r2SCAN predicts that a (110)-oriented surface of Co$_2$InSn [Fm-3m, cubic] has an E$_{vac}$ − E$_F$ of 4.43 eV.
r2SCAN gives a (010)-oriented surface of TiTa$_2$C$_3$ [Immm, orthorhombic] an E$_{vac}$ − E$_F$ of 3.52 eV.